DFT results

[PET-OMat-S (machine-learned potential)] half-Heusler ZrNiGe (F4̄3m): G_H = 76.62 GPa, E_VRH = 194.2 GPa, elastic stiffness c11 = 249.6 GPa, elastic stiffness c12 = 83.76 GPa, elastic stiffness c44 = 72.68 GPa, maximum phonon frequency at Γ (simulation cell) = 244.8 cm⁻¹
[SevenNet-0 (machine-learned potential)] ZrTaMo (Cmmm), 1/1 SL: G_H = 17.30 GPa, E_VRH = 49.99 GPa, VRH Poisson's ratio = 0.445, aggregate compressional wave velocity V_P = 3.999 km s⁻¹, v_t (polycrystal) = 1.260 km s⁻¹, θ_D from the mean sound velocity = 161.0 K
[PET-OMat-S (machine-learned potential)] SnMoNi₆ (Pmm2), 1/1 SL: G_H = 69.29 GPa, E_VRH = 185.7 GPa, maximum phonon frequency at Γ (simulation cell) = 266.8 cm⁻¹, VRH Poisson's ratio = 0.340, aggregate compressional wave velocity V_P = 5.475 km s⁻¹, v_t (polycrystal) = 2.697 km s⁻¹
[PET-OMAD-S (machine-learned potential)] TiPtSiGe (P2₁), 2/2 SL: G_H = 46.61 GPa, E_VRH = 126.3 GPa, VRH Poisson's ratio = 0.355, aggregate compressional wave velocity V_P = 4.775 km s⁻¹, v_t (polycrystal) = 2.263 km s⁻¹, θ_D from the mean sound velocity = 302.9 K
[PET-OMat-S (machine-learned potential)] Hf2Zr2CN3 (C2/m), 2 + 2 superlattice: G_H = 145.4 GPa, E_VRH = 362.6 GPa, maximum phonon frequency at Γ (simulation cell) = 607.2 cm⁻¹, VRH Poisson's ratio = 0.247, aggregate compressional wave velocity V_P = 6.527 km s⁻¹, v_t (polycrystal) = 3.784 km s⁻¹
[EAM (force field)] CoPdNi (P3m1): G_H = 55.82 GPa, E_VRH = 150.0 GPa, elastic stiffness c11 = 254.6 GPa, elastic stiffness c12 = 122.7 GPa, elastic stiffness c13 = 104.6 GPa, elastic stiffness c33 = 268.9 GPa
[MACE-MPA-0 (machine-learned potential)] PdPtAs₄ (P1̄), 1/1 SL: G_H = 44.59 GPa, E_VRH = 116.4 GPa, maximum phonon frequency at Γ (simulation cell) = 253.9 cm⁻¹, VRH Poisson's ratio = 0.305, aggregate compressional wave velocity V_P = 4.416 km s⁻¹, v_t (polycrystal) = 2.339 km s⁻¹
[PET-MAD-S 1.6 (machine-learned potential)] HfMgZn₄ (F4̄3m), 1/1 SL: G_H = 30.70 GPa, E_VRH = 82.36 GPa, maximum phonon frequency at Γ (simulation cell) = 274.0 cm⁻¹, VRH Poisson's ratio = 0.341, aggregate compressional wave velocity V_P = 3.997 km s⁻¹, v_t (polycrystal) = 1.962 km s⁻¹
[PET-OMAD-S (machine-learned potential)] HfTiZr₂N₄ (P6̄m2), 1/1 SL: G_H = 143.8 GPa, E_VRH = 360.4 GPa, elastic stiffness c11 = 447.1 GPa, elastic stiffness c12 = 153.5 GPa, elastic stiffness c13 = 124.7 GPa, elastic stiffness c33 = 490.4 GPa
[PET-OMAD-S (machine-learned potential)] HfZrV₂Re₂ (Pmma), 2/2 SL: G_H = 45.11 GPa, E_VRH = 125.0 GPa, VRH Poisson's ratio = 0.385, aggregate compressional wave velocity V_P = 4.391 km s⁻¹, v_t (polycrystal) = 1.897 km s⁻¹, θ_D from the mean sound velocity = 251.0 K
[MACE-MPA-0 (machine-learned potential)] Y₂TaNbO₈ (P1̄), 2/2 SL: G_H = 61.18 GPa, E_VRH = 159.9 GPa, VRH Poisson's ratio = 0.307, aggregate compressional wave velocity V_P = 5.897 km s⁻¹, v_t (polycrystal) = 3.115 km s⁻¹, θ_D from the mean sound velocity = 444.1 K
[PET-OMAD-S (machine-learned potential)] Zn₂Cd₂S₂TeSe (P4̄2₁m), 2/2 SL: G_H = 20.87 GPa, E_VRH = 55.83 GPa, VRH Poisson's ratio = 0.338, aggregate compressional wave velocity V_P = 4.027 km s⁻¹, v_t (polycrystal) = 1.994 km s⁻¹, θ_D from the mean sound velocity = 228.6 K